Simulation summary

| Compound | Symmetry | Case | Functional | Remark | Density of states N(E) averaged over approximately EF ± 0.4 eV [states/eV per atom] |
|---|---|---|---|---|---|
| Y2SiSe | P4/mmm | neutral Si vacancy, 32-atom cell | hybrid DFT (HSE06) | - | 0.241 |
| A15 Nb3Ge | Pm-3n | Li substituting for Ge, 25% Li | TM | doubtful: the average over energy may be far from the value at the Fermi level itself, and can even change the other way | 1.164 |